Simulation summary

## (010)-oriented Mg2ZrO4 surface in No. 12, film 8.3 angstroms in thickness
HSE06 results
theoretical band gap: 3.38 eV

## (100)-oriented ScNi2Al2 surface in No. 129, film 7.6 angstroms in thickness
PBEsol results
theoretical band gap: 0.00 eV

## Ba4NaAgLi2Te4F4 in No. 121
HSE06 results
theoretical band gap: 3.33 eV

## SrMg5In6, (010)-oriented film, thickness ≈ 7 Å, indexed as {110} in the underlying tetragonal cell, Sn substituted for the outermost In
MGGAC results
theoretical band gap: 0.00 eV

## (10-10)-oriented YGa3Al2 surface in No. 164, film 3.9 angstroms in thickness
LDA results
theoretical band gap: 0.00 eV

## (11-20)-oriented RaCd2Sb2 surface in No. 164, film 12.0 angstroms in thickness
HSE06 results
theoretical band gap: 0.88 eV

## SnSi3S6 in No. 146
HSE06 results
theoretical band gap: 1.41 eV

## Cd3Zn2Se2Te3 in R3m
HISS results
theoretical band gap: 1.52 eV

## (100)-oriented Ga5PAs4 surface in No. 119, film 7.9 angstroms in thickness
SCAN+rVV10 results
theoretical band gap: 1.22 eV
expt.: bulk GaP0.2As0.8 (alloy, F-43m): band gap 1.65 eV (300 K, direct, electroreflectance)

## La4Hf2TiO12 in R-3
HSE06 results
theoretical band gap: 4.65 eV

## CsYCdBr6 in P312, (11-20) surface, 10.7 Å film
PBEsol results
theoretical band gap: 3.22 eV

## MnFeNi2 in R3m, (11-20) surface, 3.7 Å film
HSE06 results
theoretical band gap: 0.00 eV

## (10-11)-oriented Ti3Nb2Al2 surface in No. 166, film 7.6 angstroms in thickness
PBEsol results
theoretical band gap: 0.00 eV

## (001)-oriented MgNb2S4 surface in No. 58, film 6.7 angstroms in thickness
HISS results
theoretical band gap: 0.58 eV

## (010)-oriented Pd3Sb2 surface in No. 72, film 21.7 angstroms in thickness
HSE06 results
theoretical band gap: 0.00 eV

## ZrTiSn2Se8 in No. 3
r2SCAN+D3(BJ) results
theoretical band gap: 0.20 eV

## (110)-oriented Ca3Au4Ge2 surface in No. 12, film 8.2 angstroms in thickness
optB88-vdW results
theoretical band gap: 0.00 eV

## TiHg, (101)-oriented film, ≈14-Å-thick layer
HSE06 results
theoretical band gap: 0.00 eV

## Sc2Ru3Al in Cmmm, (100) surface, 8.7 Å film
r2SCAN+SOC results
theoretical band gap: 0.00 eV

## CsRbMgFeH6 in P3m1
HSE06 results
theoretical band gap: 3.65 eV

## (110)-oriented Ag4Cu3 surface in No. 12, film 10.9 angstroms in thickness
TM results
theoretical band gap: 0.00 eV

## MoWRh6Al4 in No. 139
HSE12s results
theoretical band gap: 0.00 eV

## HfPdGe in No. 62
r²SCAN results
theoretical band gap: 0.00 eV

## In2Te5 (diindium pentatelluride) in No. 12, 2D form, N = 3 layers
HSE06+D3 results
theoretical band gap: 1.45 eV